Simulation summary

Measurements on YC2 (I4/mmm) find a band gap of 0 eV (CaC2 type (C11a), body-centred tetragonal, a metal, no gap). hybrid DFT (HSE06) predicts that tetragonal yttrium dicarbide (#139) has a theoretical electronic band gap of 0.0 eV.